At the DD-PBE0 on HSE06 geometries level, an Ag-for-Ga substitution in wurtzite gallium mononitride (P6_3mc) (charge -1, spin 1/2, about C3v symmetry, nucleus: N with 3 Ga at 1.88 to 1.90 Å and 1 Ag at 2.20 Å, 3.53 Å from the atom with the most spin, mean of 3 alike) shows an isotropic ¹⁴N hyperfine coupling a of 3.34 MHz, an axial ¹⁴N hyperfine coupling b (A∥ = a + 2b) of 3.37 MHz, a quadrupole coupling eQVzz/h of ¹⁴N of -1.05 MHz and a net spin on the atom (in its Voronoi cell) of 0.063 electrons. According to HSE06, a Mn-for-Al substitution in w-aluminium nitride (charge +2, spin 1, about C3v symmetry, nucleus: N with 1 Mn at 1.81 Å and 3 Al at 1.97 to 1.98 Å, 1.81 Å from the atom with the most spin) has an isotropic ¹⁴N hyperfine coupling a of -3.19 MHz, an axial ¹⁴N hyperfine coupling b (A∥ = a + 2b) of -2.67 MHz, a quadrupole coupling eQVzz/h of ¹⁴N of 2.07 MHz, a field-gradient asymmetry η of 0.00, a net spin on the atom (in its Voronoi cell) of -0.050 electrons and a net s spin on the atom (in its PAW sphere) of -0.003 electrons. According to HSE06, the Mg–C complex (Mg_B–C_N) in hexagonal boron nitride (at the measured lattice, charge +1, spin 1/2, about Cs symmetry, nucleus: N with 3 B at 1.44 to 1.45 Å, 2.45 Å from the atom with the most spin, mean of 2 alike, the higher in isotropic coupling's size of 2 such) has an isotropic ¹⁴N hyperfine coupling a of 6.08 MHz, an axial ¹⁴N hyperfine coupling b (A∥ = a + 2b) of 1.94 MHz, a quadrupole coupling eQVzz/h of ¹⁴N of 0.22 MHz, a field-gradient asymmetry η of 0.74, a net spin on the atom (in its Voronoi cell) of 0.031 electrons and a net s spin on the atom (in its PAW sphere) of 0.003 electrons.